DFT results

bare θ-TaN(0001), ending in Ta, surface Ta atom (bonded to H and 3 N; level with the adsorbate-free surface's top heavy atom; one of 2 alike) beside reacted SiMe3(NMe2) (split into C4H12NSi (on Ta), CH2 (on Ta) and H (on Ta)), adsorbate coverage of 1.12 per nm² by PBEsol ΔSCF on r²SCAN+rVV10 geometries (remark: its lab check passed, but had no case like this; the surface is metastable, as it has a lower form; its calibration, in a metal, may not carry over; other products may be lower) -> Ta 4f7/2 BE (vs. EF, one-point calibration to experiment) 22.56 eV
bare Ta(110), surface Ta atom (bonded to 10 Ta, and to Si and I of the adsorbate; 0.1 Å above the adsorbate-free surface's top heavy atom) beside reacted SiH2I2 (split into SiH (on Ta), H (on Ta) and 2 × I (on Ta)), coverage 0.81 per nm² by PBEsol ΔSCF on r²SCAN+rVV10 geometries (remark: its lab check passed, but had no case like this; other products may be lower) -> Ta 4f7/2 BE (vs. EF, one-point calibration to experiment) 22.15 eV, EB(Ta 4f7/2) − EB(substrate Ta 4f7/2) 0.59 eV